amorphous Te<sub>0.6</sub>Se<sub>0.34</sub>Ge<sub>0.06</sub> was studied in r2SCAN+rVV10 (remark: a learned potential made the glass), where its density equals 5.21 g/cm³.
Within a learned potential, amorphous Ge20Te80 is found to have a density of 5.382 g/cm³, a number density of 27.794 atoms/nm³ and a mean coordination of 2.595.
amorphous Hf<sub>0.5</sub>Mg<sub>0.28</sub>Zr<sub>0.22</sub>O<sub>1.72</sub> was studied in r2SCAN+rVV10 (remark: a learned potential made the glass), where its density equals 7.20 g/cm³.
amorphous Ge21Si18S61 was studied in r2SCAN+rVV10 (remark: a learned potential made the glass), where its density equals 2.54 g/cm³.